Computed values

SnW (P6/mmm), using the VSn cell parameters by DFT-PBEsol → resistivity times mean free path, ρλ (along c) 8.875 10⁻¹⁶ Ω m²
GaGeZn₂Zr₂ (P-6m2) by DFT (r2SCAN) → resistivity times mean free path, ρλ (along c) 10.16 10⁻¹⁶ Ω m²
SnTe (P42/mmc) by DFT (r2SCAN) → resistivity times mean free path, ρλ (along c) 10.24 10⁻¹⁶ Ω m²
WPd3Cu2 (P4/mmm) by DFT (r2SCAN) → resistivity times mean free path, ρλ (along c) 10.76 10⁻¹⁶ Ω m²
AuIn₂Ni₂ (P3m1) by DFT (r2SCAN) → resistivity times mean free path, ρλ (along c) 17.36 10⁻¹⁶ Ω m²
AgCa₂In (P4/mmm) by DFT (r2SCAN) → resistivity times mean free path, ρλ (along c) 12.44 10⁻¹⁶ Ω m²
MgSc2CAs (P4/mmm) by DFT (r2SCAN) → resistivity times mean free path, ρλ (along c) 17.94 10⁻¹⁶ Ω m²
Al₂NiPtTi₂ (P-6m2) by DFT-PBEsol → resistivity times mean free path, ρλ (along c) 4.686 10⁻¹⁶ Ω m²
Au₂CaSi₂ (I4/mmm) by DFT (r2SCAN) → resistivity times mean free path, ρλ (along c) 12.91 10⁻¹⁶ Ω m²
BCuTi (P-3m1), using the TiAuB cell parameters by DFT-PBEsol → resistivity times mean free path, ρλ (along c) 25.91 10⁻¹⁶ Ω m²
CuGa₂LaMg (I-4m2) by DFT (r2SCAN) → resistivity times mean free path, ρλ (along c) 11.59 10⁻¹⁶ Ω m²
GeNiPd (P4/nmm) by DFT-PBEsol → resistivity times mean free path, ρλ (along c) 32.07 10⁻¹⁶ Ω m²
AlRh (I4₁/amd), using the AlCu cell parameters by DFT-PBEsol (remark: doubtful) → resistivity times mean free path, ρλ (along c) 7.258 10⁻¹⁶ Ω m²
Al₃BaSi (I4mm), using the BaGa₃Si cell parameters by DFT-PBEsol (remark: doubtful: two programs disagree under PBEsol) → resistivity times mean free path, ρλ (along c) 45.90 10⁻¹⁶ Ω m²
Au₂Mg₂Y (I4/mmm) by DFT (r2SCAN) → resistivity times mean free path, ρλ (along c) 11.60 10⁻¹⁶ Ω m²
CaGeRhSi₂ (I4mm), using the SrRhGeSi₂ cell parameters by DFT (r2SCAN) → resistivity times mean free path, ρλ (along c) 16.24 10⁻¹⁶ Ω m²
P₂Pd₂Y (P4/mmm) by DFT (r2SCAN) → resistivity times mean free path, ρλ (along c) 7.180 10⁻¹⁶ Ω m²
SrCuSi (P4/nmm), on the lattice of SrIrSi by DFT (r2SCAN) → resistivity times mean free path, ρλ (along c) 39.45 10⁻¹⁶ Ω m²
LaZrGe (P4/nmm) by DFT (r2SCAN) → resistivity times mean free path, ρλ (along c) 49.95 10⁻¹⁶ Ω m²
Ni₃RuSi₂ (P4mm) by DFT-PBEsol → resistivity times mean free path, ρλ (along c) 18.14 10⁻¹⁶ Ω m²
Ag₅Pt (P-6m2) by DFT (r2SCAN) → resistivity times mean free path, ρλ (along c) 16.54 10⁻¹⁶ Ω m²
GaHf₂Ti (P4/mmm), using the TiNb₂Ga cell parameters by DFT (r2SCAN) → resistivity times mean free path, ρλ (along c) 11.82 10⁻¹⁶ Ω m²
La2MgO2 (I4/mmm) by DFT (r2SCAN) (remark: doubtful) → resistivity times mean free path, ρλ (along c) 28.43 10⁻¹⁶ Ω m²
Sc₂Te (P6₃/mmc) by DFT (r2SCAN) → resistivity times mean free path, ρλ (along c) 12.07 10⁻¹⁶ Ω m²